{"compound": "CaBe2As2", "space_group": "P-3m1", "method": "GW (G0W0@PBEsol)", "theoretical band gap [eV]": 1.39}
{"compound": "zinc-blende AlP", "space_group": "F-43m", "system": "+1.5% shear strain between [110] and [001]", "method": "PBE0", "theoretical band gap [eV]": 3.02, "expt.": "unstrained AlP (F-43m): band gap = 2.45 eV (300 K, indirect)"}